Computed values

r2SCAN+rVV10 gives the (105) surface of Y3As2S [Immm] a WF of 3.0 eV.
r2SCAN meta-GGA gives the GaZr3O (132) surface [No. 63] a WF of 3.6 eV.
r2SCAN meta-GGA predicts that the (210) surface of Ag5Au4Zn2 [P-1] has a WF of 4.7 eV.
r2SCAN+rVV10 predicts that the In9Cd2Na3 (012) surface [No. 71] has a WF of 3.8 eV.
r2SCAN meta-GGA gives the Ga2MgY2 (310) surface [No. 127] a WF of 3.7 eV.
r2SCAN meta-GGA gives the Ga2Pd2Sr (201) surface [No. 129] a WF of 3.4 eV.
r2SCAN meta-GGA predicts that the Al4Co5Mn (10-17) surface [No. 166] has a WF of 4.5 eV.
r2SCAN+rVV10 gives the W3Ta5 (110) surface [No. 123] a WF of 5.0 eV.
r2SCAN+rVV10 predicts that the (10-12) surface of SrTl2 [P63/mmc] has a WF of 3.1 eV.
r2SCAN+rVV10 predicts that the (170) surface of CaPtIn2 [Cmcm] has a WF of 3.5 eV.
r2SCAN meta-GGA predicts that the (10-11) surface of Sr2Pd3In [R-3m] has a WF of 2.6 eV.
r2SCAN meta-GGA gives the A15 IrV3 (110) surface [No. 223] a WF of 4.1 eV.
r2SCAN meta-GGA predicts that the Cu4Er3Ge4 (011) surface [No. 71] has a WF of 3.9 eV.
r2SCAN+rVV10 predicts that the HgRb2AsI6 (110) surface [No. 225] has a WF of 5.0 eV.
r2SCAN+rVV10 gives the BiHgLi2 (331) surface [No. 225] a WF of 4.0 eV.
r2SCAN meta-GGA predicts that the AlGa2Fe6 (11-2) surface [No. 12] has a WF of 4.6 eV.